{"formula": "BH2OC(CF3)(CHC(CF3)(O))* → BHOC(CF3)(CHC(CF3)(O))* + H* on Ir(111)", "xc": "optB88-vdW//rev-vdW-DF2", "remark": "not checked against measurements; a bond is so stretched that an adsorbate may be little more than its pieces; a lower, chelated state may have been missed", "reaction energy for separately adsorbed reactants and products [eV]": -0.29}
{"formula": "*Al(CH3)Cl2 → *AlCl2 + *CH3 on the Al-terminated (10-11) facet of Ni2Al3", "xc": "optB88-vdW//rev-vdW-DF2", "remark": "this method puts whole depositions too far uphill", "reaction energy for separately adsorbed reactants and products [eV]": 0.32}
{"formula": "reaction Mo(PF3)* → Mo* + PF3* on Mo/Si-terminated tetragonal MoSi2(110)", "xc": "r2SCAN+rVV10//rev-vdW-DF2", "remark": "this method puts whole depositions too far uphill; a ligand is bound by another atom than usual", "reaction energy for separately adsorbed reactants and products [eV]": 0.13}
{"formula": "rearrangement of Hf(NH2)Cl4* into Hf(HCl)(NH)Cl3* on the Hf/N termination of HfN(100)", "xc": "RPBE//rev-vdW-DF2", "remark": "this method puts whole depositions too far uphill", "reaction energy for separately adsorbed reactants and products [eV]": 1.78}
{"formula": "Ni(CH3N(CH3)CH2CHN(CH3)CH3)Cl2(ad) → NiCl2(ad) + CH3N(CH3)CH2CHN(CH3)CH3(ad) on NiAl(100) (Al-terminated)", "xc": "RPBE//rev-vdW-DF2", "remark": "this method puts whole depositions too far uphill", "reaction energy for separately adsorbed reactants and products [eV]": -0.39}
{"formula": "N(CH3)2* → CH3NCH2* + H* on the Ni/Si-terminated NiSi(010) surface (lattice parameters b < a < c)", "xc": "optB88-vdW//rev-vdW-DF2", "remark": "not checked against measurements", "reaction energy for separately adsorbed reactants and products [eV]": -0.45}
{"formula": "CH2C(CH)O* → CHC(CH)O* + H* on Al/Ru-terminated RuAl(110)", "xc": "RPBE//rev-vdW-DF2", "remark": "not checked against measurements", "reaction energy for separately adsorbed reactants and products [eV]": 0.29}
{"formula": "reaction between adsorbed H2O and one oxygen adatom forming 2 surface-bound OH species on the (100) face of rhodium", "xc": "rev-vdW-DF2", "remark": "not checked against measurements", "reaction energy for separately adsorbed reactants and products [eV]": -0.34}
{"formula": "elementary step CHCHCHCHCO* + O* → CCHCHCHCO* + OH* on Pt(111)", "xc": "r2SCAN+rVV10//rev-vdW-DF2", "remark": "not checked against measurements", "reaction energy for separately adsorbed reactants and products [eV]": -0.04}
{"formula": "the reaction Al(C2H5)Br2* → Al(C2H5)Br* + Br* on Al-terminated D023-ZrAl3(110)", "xc": "r2SCAN+rVV10//rev-vdW-DF2", "remark": "this method puts whole depositions too far uphill", "reaction energy for separately adsorbed reactants and products [eV]": -0.08}
{"formula": "the reaction Al(CH3)3* + MoF6* → Al(CH3)3F* + MoF5* on Mo(111)", "xc": "rev-vdW-DF2", "remark": "this method puts whole depositions too far uphill", "reaction energy for separately adsorbed reactants and products [eV]": -1.21}
{"formula": "OH-terminated amorphous SiO2 (4.1 OH nm⁻²)", "case": "reaction O-H* + O-GaCl2* → (O)2GaCl* + HCl (later ligand exchange; following O-H* + GaCl3 → O-GaCl2* + HCl; the grafted Ga is bonded to one O and one OH of the surface), slab area 1.45 nm² per cell", "xc": "HSE06-D3(BJ)//r2SCAN+rVV10", "remark": "not checked against measurements; one patch of a glass that a learned potential made; other bonds change too", "ΔE_rxn (to separated products) [eV]": 1.85, "E_adsorbed products − E_reactants, before desorption [eV]": 1.13, "energy cost of releasing the product molecule from the surface into the gas phase [eV]": 0.72}